Computed values

compound; symmetry; system; theory; remark; result; measured
Ti2CN; R-3m; neutral vacant Ti site (VTi), 28-atom simulation cell, with respect to the elemental phases; r2SCAN; doubtful: it includes the strain energy of another functional's geometry; defect formation energy 5.8 eV; -
AlN (aluminum nitride); -; (10-10) slab, 13.5 Å thick film; HSE06@PBE; -; ionization potential 6.6 eV; AlN (P63mc): ionisation energy 9.5 eV (air-exposed epitaxial film, unchanged after sputter and anneal, synchrotron ARUPS)
ReMoS2Te2; Imm2; substitutional As impurity at the S site (AsS) (next to 2 Mo and 1 Re), 1/8 substitution; PBEsol; -; density of states within about 0.4 eV of the Fermi level 0.449 states/eV per atom; -
CdCl2-type NiCl2; R-3m; 2D form, 1-layer; CHGNet 0.3.0+D3(BJ) (machine-learned potential); -; cleavage energy 0.3 J/m²; -
HfZr2N3 (hafnium zirconium nitride); P-3m1; -; PBE; -; energy of formation -1.8 eV per atom; -
TiO; P63/mmc; -; GFN1-xTB (tight binding); -; density of states within about 0.4 eV of the Fermi level 1.843 states/eV per atom; -
In4Te2SeS; P3m1; neutral S vacancy, 32-atom cell, from the pure elements; vdW-DF-cx; doubtful: it includes the strain energy of another functional's geometry; defect formation energy 2.6 eV; -
Ge3N4; P31c; neutral vacant N site (VN) (site 2 of 4), supercell of 28 atoms, under nitrogen-rich conditions; r2SCAN; -; defect formation energy 3.3 eV; -
RbCsO6Cl2; R3m; substitutional I impurity at the Cl site (ICl) (site 2 of 2), 1/6 substitution; PBE; -; "lattice constant a 6.371 Å; lattice constant c 18.02 Å; mean distance from the doped site to its 3 nearest neighbours 1.824 Å; change in volume per atom 0.611 %"; -
ordered Ta0.5Nb0.5Ru(110) slab; P4/mmm; 4.3 Å thick film; PBEsol; -; work function 4.4 eV; -
ZnMgGe2O6; R3; substitutional In impurity at the Ge site (InGe) (site 1 of 2), 1/8 substitution; LDA; -; "net spin moment of the cell 1 μB; largest spin moment on one atom 0.055 μB"; -
HfTiVN3; P3m1; neutral V vacancy, 24-atom cell; LDA; -; density of states within about 0.4 eV of the Fermi level 0.417 states/eV per atom; -